Formula & Case & Method & Remark & Binding energy to the wall (positive if they attract) [eV] & Size of its energy difference between the two domains [eV] \\
\hline
yttrium substituted on the hafnium site at the 180° domain wall on (110) in ferroelectric Pca2_1 Hf$_{0.5}$Zr$_{0.5}$O$_{2}$ & with the tetragonal pattern reversed and the polar layers in register, cations ordered in planes that alternate along c, charge -1, defect at (0, 0, 0) of the non-polar parent's cell, one defect per 74 Å² of wall & HSE06 on r2SCAN+rVV10 geometries & not checked against measurements; uncorrected for its images' field, which can attract the wall & 0.043 & 0.001 \\
wurtzite AlN with a nitrogen vacancy at a 180° domain wall on the (10$\bar{1}$0) plane & zigzag polarity inversion boundary (IDB*), +2% biaxial strain normal to [0001], defect charge +1 e, one defect for every 93 Å² of boundary & r2SCAN on r2SCAN+rVV10 geometries & not checked against measurements; uncorrected for its images' field, which can attract the wall & 0.186 & 0.000 \\